formula & case & functional & remark & most negative segregation energy among the sites, from the most stable site in bulk Ru (negative = attractive) [eV] \\
\hline
Cl at the (10-13)[1-210] symmetric tilt grain boundary in hcp Ru & 1.5 solute atoms per nm² & RPBE & the same calculation in r2SCAN missed its lab check & -1.25 \\